Co (Fm-3m), open step along [11-2] on the (111) surface, unreconstructed, one layer high, from the vicinal (243) surface with terraces 7.3 Å wide by r²SCAN+rVV10 on rescaled PBEsol geometries (remark: this method missed its lab check) → step formation energy E_step per unit cell along the step 809 meV, E_step per unit length 188.6 meV/Å
Cu (Fm-3m), step along [1-10] on the (110) surface, unreconstructed, one layer high, from the vicinal (9 9 -1) surface with terraces 16.1 Å wide by r²SCAN+rVV10 on rescaled PBEsol geometries (remark: this method missed its lab check; not converged with the slab's thickness or the k-mesh) → step formation energy E_step per unit cell along the step 19 meV, E_step per unit length 7.6 meV/Å
cubic TiN (titanium mononitride) (#225), type-B close-packed step edge with a triangular microfacet on the Ti-terminated (111) face, step one layer high on the unreconstructed (221) vicinal surface (terrace width 8.6 Å), edge termination lowest in PBEsol energy at midway μ, least-coordinated atom Ti, 3-fold, N-rich by 0.67 atoms per period relative to bulk and terrace stoichiometry by LDA on rescaled PBEsol geometries (remark: the same calculation in r2SCAN+rVV10 missed its lab check; the unreconstructed terrace may be unstable against steps) → step formation energy per period at chemical potentials midway between the elemental limits -567 meV, step line energy at the midpoint of the chemical potential range bounded by the pure elements -191.8 meV/Å, ledge energy per edge period in equilibrium with a pure titanium reservoir 885 meV, ledge energy per edge period in equilibrium with a pure nitrogen reservoir -2019 meV
NiSi2 (nickel disilicide), open [11-2] step on the (111) surface, fluorite structure, unreconstructed, terraces terminated by a complete Si-Ni-Si trilayer, single-layer step, from vicinal (375) with terrace width 9.5 Å, third most stable edge termination in PBEsol at mid-range chemical potentials, lowest-coordinated atom 4-fold Ni, Si deficit of 1 per period relative to bulk plus terraces by PBEsol (remark: the same calculation in r2SCAN+rVV10 missed its lab check) → step formation energy per period at chemical potentials midway between the elemental limits 1388 meV, step line energy at the midpoint of the chemical potential range bounded by the pure elements 210.2 meV/Å, ledge energy per edge period in equilibrium with a pure nickel reservoir 1050 meV, ledge energy per edge period in equilibrium with a pure silicon reservoir 1726 meV
WSi2 (tungsten silicide), surface step with line direction [3-31] on the (110) plane, C11b, unreconstructed, monolayer-high step from a (5 4 -3) stepped surface, terraces 10.2 Å across by LDA on rescaled PBEsol geometries (remark: the same calculation in r2SCAN+rVV10 missed its lab check) → step formation energy E_step per unit cell along the step 1110 meV, E_step per unit length 142.0 meV/Å
cubic Ni (nickel) (#225), open [11-2] step on the (111) surface, vicinal model: unreconstructed (243), single-height steps, terrace width = 7.3 Å by LDA on rescaled PBEsol geometries (remark: the same calculation in r2SCAN+rVV10 missed its lab check) → step formation energy E_step per unit cell along the step 909 meV, E_step per unit length 216.7 meV/Å